LaInIrO6 (P-31c)
functional: DFT-r2SCAN
remark: has imaginary modes
maximum imaginary frequency in the phonon spectrum (given as negative): -14 cm^-1
maximum phonon wavenumber: 719 cm^-1

LaZnGa intermetallic (P63/mmc, #194)
functional: DFT-r2SCAN
remark: has imaginary modes
maximum imaginary frequency in the phonon spectrum (given as negative): -109 cm^-1
maximum phonon wavenumber: 200 cm^-1

AgAlF5 (Immm)
functional: DFT-r2SCAN
remark: has imaginary modes
maximum imaginary frequency in the phonon spectrum (given as negative): -122 cm^-1
maximum phonon wavenumber: 736 cm^-1
highest long-wavelength LO phonon frequency ωLO: 736 cm^-1

palladium fluoride PdF3 (R-3c, #167)
functional: DFT-r2SCAN
remark: has imaginary modes
maximum imaginary frequency in the phonon spectrum (given as negative): -493 cm^-1

strontium palladium tin germanide Sr2Pd3Sn4Ge (P-4m2, #115)
functional: DFT-r2SCAN
remark: has imaginary modes
maximum imaginary frequency in the phonon spectrum (given as negative): -59 cm^-1
maximum phonon wavenumber: 194 cm^-1

Cu1 Eu1 F1 Te1 (P4/nmm, #129)
functional: DFT-r2SCAN
remark: has imaginary modes
maximum imaginary frequency in the phonon spectrum (given as negative): -27 cm^-1
maximum phonon wavenumber: 339 cm^-1
highest long-wavelength LO phonon frequency ωLO: 339 cm^-1

(NH4)3Fe(PO3F)2F2 (P21/m)
functional: r2SCAN+U+rVV10
remark: has imaginary modes
maximum imaginary frequency in the phonon spectrum (given as negative): -290 cm^-1
maximum phonon wavenumber: 3553 cm^-1
highest long-wavelength LO phonon frequency ωLO: 3553 cm^-1

cubic inverse perovskite Ca3GeO
functional: DFT-r2SCAN
remark: has imaginary modes
maximum imaginary frequency in the phonon spectrum (given as negative): -43 cm^-1

Ag2 H1 O4 P1 (P3112, #151)
functional: DFT-r2SCAN
remark: has imaginary modes
maximum imaginary frequency in the phonon spectrum (given as negative): -646 cm^-1
maximum phonon wavenumber: 1377 cm^-1
highest long-wavelength LO phonon frequency ωLO: 1377 cm^-1

F1 N1 Si2 Sr6 (Fm-3m, #225)
functional: r2SCAN+rVV10
remark: has imaginary modes
maximum imaginary frequency in the phonon spectrum (given as negative): -48 cm^-1

KB3N2H12 (Cmcm)
functional: DFT-r2SCAN
remark: has imaginary modes
maximum imaginary frequency in the phonon spectrum (given as negative): -198 cm^-1
maximum phonon wavenumber: 3484 cm^-1
highest long-wavelength LO phonon frequency ωLO: 3483 cm^-1

AgScSnS3 (Cmcm)
functional: DFT-r2SCAN
remark: has imaginary modes
maximum imaginary frequency in the phonon spectrum (given as negative): -31 cm^-1
maximum phonon wavenumber: 354 cm^-1
highest long-wavelength LO phonon frequency ωLO: 354 cm^-1

yttrium nickel manganese oxide Y2NiMnO6 (C2/m, #12)
functional: r2SCAN+U
remark: has imaginary modes
maximum imaginary frequency in the phonon spectrum (given as negative): -140 cm^-1
maximum phonon wavenumber: 718 cm^-1
highest long-wavelength LO phonon frequency ωLO: 717 cm^-1

copper iron fluoride CuFeF5 (P-1, #2)
functional: r2SCAN+U
remark: has imaginary modes
maximum imaginary frequency in the phonon spectrum (given as negative): -42 cm^-1
maximum phonon wavenumber: 689 cm^-1
highest long-wavelength LO phonon frequency ωLO: 689 cm^-1

Mn2 O14 Sb3 Y3 (R-3m, #166)
functional: r2SCAN+U
remark: has imaginary modes
maximum imaginary frequency in the phonon spectrum (given as negative): -24 cm^-1
maximum phonon wavenumber: 821 cm^-1

rock-salt CdTe (Fm-3m, #225)
functional: r2SCAN+rVV10
remark: has imaginary modes
maximum imaginary frequency in the phonon spectrum (given as negative): -24 cm^-1
maximum phonon wavenumber: 130 cm^-1

BaSrTi2O6 (I4mm)
functional: DFT-r2SCAN
remark: has imaginary modes
maximum imaginary frequency in the phonon spectrum (given as negative): -92 cm^-1
maximum phonon wavenumber: 804 cm^-1

NiWO4 (P21/c)
functional: r2SCAN+U
remark: has imaginary modes
maximum imaginary frequency in the phonon spectrum (given as negative): -134 cm^-1
maximum phonon wavenumber: 917 cm^-1

CrTiF5 (C2/m)
functional: r2SCAN+U
remark: has imaginary modes
maximum imaginary frequency in the phonon spectrum (given as negative): -51 cm^-1
maximum phonon wavenumber: 713 cm^-1
highest long-wavelength LO phonon frequency ωLO: 713 cm^-1

sodium mercury chloride NaHgCl3 (Pnma, #62)
functional: r2SCAN+rVV10
remark: has imaginary modes
maximum imaginary frequency in the phonon spectrum (given as negative): -15 cm^-1
maximum phonon wavenumber: 346 cm^-1
highest long-wavelength LO phonon frequency ωLO: 346 cm^-1

Ba3 Cl2 Er2 O5 (I4/mmm, #139)
functional: DFT-r2SCAN
remark: has imaginary modes
maximum imaginary frequency in the phonon spectrum (given as negative): -73 cm^-1
maximum phonon wavenumber: 737 cm^-1
highest long-wavelength LO phonon frequency ωLO: 737 cm^-1

zinc tantalum nitride ZnTa2N4 (Fd-3m, #227)
functional: DFT-r2SCAN
remark: has imaginary modes
maximum imaginary frequency in the phonon spectrum (given as negative): -149 cm^-1
maximum phonon wavenumber: 758 cm^-1

Ba2 S5 Sb1 Sn1 (Cmc21, #36)
functional: r2SCAN+rVV10
remark: has imaginary modes
maximum imaginary frequency in the phonon spectrum (given as negative): -126 cm^-1
maximum phonon wavenumber: 332 cm^-1

silver bismuth tin sulfide AgBiSnS4 (Imma, #74)
functional: r2SCAN+rVV10
remark: has imaginary modes
maximum imaginary frequency in the phonon spectrum (given as negative): -15 cm^-1
maximum phonon wavenumber: 322 cm^-1

bismuth copper fluoride BiCu2F8 (I422, #97)
functional: DFT-r2SCAN
remark: has imaginary modes
maximum imaginary frequency in the phonon spectrum (given as negative): -152 cm^-1

Sb2 Si1 Te4 (R-3m, #166)
functional: r2SCAN+rVV10
remark: has imaginary modes
maximum imaginary frequency in the phonon spectrum (given as negative): -23 cm^-1

calcium tin oxide Ca3Sn2O7 (Cmcm, #63)
functional: DFT-r2SCAN
remark: has imaginary modes
maximum imaginary frequency in the phonon spectrum (given as negative): -139 cm^-1
maximum phonon wavenumber: 769 cm^-1
highest long-wavelength LO phonon frequency ωLO: 768 cm^-1

FeBrO2 (P2/c)
functional: r2SCAN+U
remark: has imaginary modes
maximum imaginary frequency in the phonon spectrum (given as negative): -25 cm^-1

CuRhS2 (R-3m)
functional: DFT-r2SCAN
remark: has imaginary modes
maximum imaginary frequency in the phonon spectrum (given as negative): -32 cm^-1
maximum phonon wavenumber: 456 cm^-1

hexagonal BaTiS3 (P63/mmc, #194)
functional: DFT-r2SCAN
remark: has imaginary modes
maximum imaginary frequency in the phonon spectrum (given as negative): -162 cm^-1

As2 Ba3 S8 (P-3m1, #164)
functional: r2SCAN+rVV10
remark: has imaginary modes
maximum imaginary frequency in the phonon spectrum (given as negative): -53 cm^-1
maximum phonon wavenumber: 488 cm^-1
highest long-wavelength LO phonon frequency ωLO: 488 cm^-1

barium tin sulfide Ba5SnS6 (C2/m, #12)
functional: r2SCAN+rVV10
remark: has imaginary modes
maximum imaginary frequency in the phonon spectrum (given as negative): -48 cm^-1
maximum phonon wavenumber: 260 cm^-1
highest long-wavelength LO phonon frequency ωLO: 260 cm^-1